Mo_In in cubic In3AlAs4 (P-43m, #215) (ordered alloy, at the chemical-potential limit that minimizes the defect formation energy, μ_Mo = -0.35 eV and μ_In = -0.42 eV referenced to the elements) was studied in r2SCAN+rVV10 with HSE06 band edges (remark: not converged with the cell's size; not checked against measurements), where its formation energy E_f of the defect with charge +2 for a Fermi level at the top of the valence band equals 1.74 eV.
Within r2SCAN with HSE06 band edges + a hydrogenic model with r2SCAN's band mass, H_O in monoclinic WO3 (P2_1/c, #14) (Wyckoff site 4e with 2 W neighbors at an average distance of 1.91 Å, under the growth conditions most favorable to the defect, Δμ_H = -0.71 eV and Δμ_O = -2.3 eV relative to the elemental phases) (remark: a lower state may be missing; not checked against measurements) is found to have a formation energy E_f of the defect with charge 0 for a Fermi level at the top of the valence band of 2.26 eV.
Within HSE06, As_In in zinc-blende InSb (F-43m, #216) (μ_i = μ_i(pure element) for every species) (remark: an unsure finite-size correction; not checked against measurements) is found to have a formation energy E_f of the defect with charge 0 for a Fermi level at the top of the valence band of 1.76 eV.
Within r2SCAN with HSE06 band edges, B_O in anatase TiO2 (I4_1/amd, #141) (under the most favourable growth conditions for the dopant, Δμ_B = -0.57 eV and Δμ_O = -3.89 eV relative to the elemental phases) (remark: an unsure finite-size correction; not checked against measurements) is found to have a formation energy E_f of the defect with charge +5 for a Fermi level at the top of the valence band of -15.72 eV and a defect formation energy with E_F halfway between the VBM and CBM of -6.64 eV.
Cr_Ge in diamond-cubic Ge (Fd-3m, #227) (under the most favourable growth conditions for the dopant, Δμ_Cr = -0.02 eV and Δμ_Ge = 0 eV relative to the elemental phases) was studied in r2SCAN with HSE06 band edges (remark: an unsure finite-size correction; not checked against measurements), where its formation energy E_f of the defect with charge 0 for a Fermi level at the top of the valence band equals 1.85 eV, its formation energy E_f of the defect with charge -1 for a Fermi level at the top of the valence band equals 2.20 eV, its formation energy E_f of the defect with charge -2 for a Fermi level at the top of the valence band equals 3.03 eV and its defect formation energy with E_F halfway between the VBM and CBM equals 1.82 eV.
In_Sb in tellurantimony (Sb2Te3) (under the most favourable growth conditions for the dopant, Δμ_In = -0.72 eV and Δμ_Sb = 0 eV relative to the elemental phases) was studied in r2SCAN+rVV10 with HSE06 band edges (remark: an unsure finite-size correction; not checked against measurements), where its formation energy E_f of the defect with charge 0 for a Fermi level at the top of the valence band equals 0.11 eV and its defect formation energy with E_F halfway between the VBM and CBM equals 0.11 eV.
Ru on Zr's site in ZrO2 (P42/nmc) (in the growth that favours it most, with chemical potentials relative to the elements of 0 eV for Ru and -7.57 eV for Zr) was studied in r2SCAN with HSE06 band edges (remark: not checked against measurements), where its formation energy E_f of the defect with charge -2 for a Fermi level at the top of the valence band equals 9.41 eV, its formation energy E_f of the defect with charge -3 for a Fermi level at the top of the valence band equals 13.70 eV, its formation energy E_f of the defect with charge -4 for a Fermi level at the top of the valence band equals 17.55 eV and its defect formation energy with E_F halfway between the VBM and CBM equals 1.68 eV.
Within r2SCAN with HSE06 band edges, Ti_i in α-Ga2O3 (optimal growth conditions for doping, Ti at -3.44 eV on a chemical-potential scale where the pure element is 0) (remark: a lower state may be missing; an unsure finite-size correction; not checked against measurements) is found to have a formation energy E_f of the defect with charge +3 for a Fermi level at the top of the valence band of -5.79 eV.